tetragonal CuO₄Sn₃ (#107) by LDA (remark: doubtful: it includes the strain energy of another functional's geometry) → enthalpy of mixing ΔH_mix from the P4/nmm end members SnO and CuO 29.54 meV atom⁻¹
tetragonal Cu₃O₄Sn (#107) by RPA@r2SCAN (remark: doubtful: the cell and its end members may not have kept one structure) → enthalpy of mixing ΔH_mix from the P4/nmm end members SnO and CuO 17.42 meV atom⁻¹
CuSnO2 (P4mm) by rev-vdW-DF2 (remark: doubtful: the cell and its end members may not have kept one structure) → enthalpy of mixing ΔH_mix from the P4/nmm end members SnO and CuO 42.02 meV atom⁻¹